DFT results

At the DFT-r2SCAN level, a Ga atom (bonded to 4 O; 3.72 Å from the defect) at an O vacancy (charge 0; the missing O was bonded to 2 In and 1 Ga; nearest metals In at 1.4 Å, Ga at 1.7 Å, In at 2.2 Å, Ga at 3.7 Å and Ga at 3.7 Å) in amorphous InGaZnO4 (remark: such values missed their lab check; a learned potential made the glass) shows a C_Q(⁷¹Ga) of 9.4 MHz and a quadrupole asymmetry parameter η of 0.89.